Calculated properties

At the r²SCAN level, NaLaHfZrO6 (I-4) (remark: doubtful: the cell and its end members may not have kept one structure) shows a NaLaHf2O6–NaLaZr2O6 mixing energy (I-42m endmembers as reference) of 0.385 meV/atom.